## Σ5 (310) coincidence site lattice (CSL) boundary in Mo
r2SCAN (VASP, on a learned potential's structure, cutoff ev: 450, mesh ang: 45, semicore: True) results
boundary energy: 1.85 J/m²